First-principles data

Formula & Space group & Functional & Result \\
\hline
Sn$_3$Ge$_2$Si & No. 156 & PET-OMAD-S (machine-learned potential) & second-order elastic constant C$_{44}$ 21.94 GPa \\
Ga$_3$AlO$_6$ & No. 146 & PBEsol & second-order elastic constant C$_{44}$ 92.12 GPa; ν (Hill average) 0.295; longitudinal sound velocity v$_l$ (polycrystalline) 7.920 km/s; polycrystalline transverse sound velocity 4.273 km/s; elastic Debye temperature θ$_D$ 672.5 K \\